Simulation summary

When Rb$_2$LaReN$_4$ (space group I-4) (on the lattice of K2LaReN4) is calculated with DFT-PBEsol (remark: doubtful), the directional harmonic mean hole mass ⟨1/m$_h$*⟩⁻¹ is 2.485 mₑ. When SiCl$_3$ (space group R-3) (-2.4% biaxial strain in the (0001) plane) is calculated with HSE06+D3, the volume is 30.2 Å3/atom. When Ni$_5$CdP (space group P4/mmm) is calculated with DFT-PBEsol, the bulk modulus is 189 GPa. When In$_3$AsSb$_2$ (space group P-3m1) is calculated with DFT-r2SCAN, the volume is 26.5 Å3/atom. We ran HSEsol on In$_5$P$_2$AsSb$_2$ (space group I-4m2) and found that its calculated direct band gap is 0.258 eV. When C3H12GaN (space group R3m) (at 4 GPa) is calculated with HSE06+D3, the calculated VBM–CBM gap is 6.70 eV. We ran r2SCAN+D3(BJ) on MgCd8 (space group I4/mmm) and found that its volume is 20.9 Å3/atom. When Ti$_5$MoFe$_6$ (space group Immm) (+3.6% uniaxial strain along [100], other dimensions held) is calculated with DFT-r2SCAN (remark: doubtful), the total magnetic moment per atom is 0.20 μB/atom.